Within DFT-r2SCAN, K1 O6 Pt1 Ru1 Sr1 (P2₁/m) is found to have a D_calc of 5.83 g/cm3, an energy above the convex hull of competing phases of 66 meV per atom and an E_coh of 4.69 eV/atom.